DFT results

SiBr4 on Si(100)-(2×1) where every dimer carries one OH on one atom and one H on the other, the OH always on the same side of the row, undissociated, 0.85 molecules/nm²
functional: HSE06-D3//r2SCAN+rVV10
remark: not checked against measurements
adsorption energy (negative if bound): -0.62 eV

parallel bilayer of BN midway between Ab Bc and Ab Ca stacking, under a normal load of 8 GPa, stacking sequence read from the bottom, uppercase = anion
functional: optB86b-vdW
remark: not checked against measurements; sensitive to the choice of valence shells
energy (enthalpy) relative to Ab Bc stacking: 13.64 meV per unit cell
interlayer spacing between the facing atomic planes: 2.920 Å

bare NiAl(110), O atom (bonded to C; O-C 1.17 Å) of intact adsorbed Co(CO)3(NO), coverage 1.08 per nm²
functional: r2SCAN+rVV10
height above the adsorbate-free surface's top heavy atom: 2.8 Å

superlattice built from repeated rutile TiO2/SnO2 (110) bilayers, 1/1 cation-plane stacking, zero stress, Pm symmetry, ideal rutile axes a ≤ b
functional: DFT-PBEsol
remark: the same calculation in PBEsol on the r2SCAN+rVV10 structure missed its lab check
optical permittivity along a: 5.15
optical permittivity along b: 5.15
optical permittivity along c: 6.23